Computed values

| Compound | Case | Functional | Remark | Cation interlayer relaxation Δd_1,2 vs. bulk (counted from the P+ surface) [%] | Cation interlayer relaxation Δd_2,3 vs. bulk (counted from the P+ surface) [%] | Cation interlayer relaxation Δd_3,4 vs. bulk (counted from the P+ surface) [%] | Cation interlayer relaxation Δd_4,5 vs. bulk (counted from the P+ surface) [%] | Cation interlayer relaxation Δd_5,6 vs. bulk (counted from the P+ surface) [%] | Cation interlayer relaxation Δd_6,7 vs. bulk (counted from the P+ surface) [%] |
|---|---|---|---|---|---|---|---|---|---|
| freestanding (011)-oriented ZrO$_2$ thin film 8 cation layers thick, cut from the ferroelectric orthorhombic Pca2_1 phase | polar axis c, at +3% biaxial strain, with 1 × (OH⁻ added on the positive face and H⁺ added on the negative face) per 40 Å² cell | r2SCAN+rVV10 | not checked against measurements | -24.6 | 12.7 | -4.8 | 4.6 | -4.7 | 7.7 |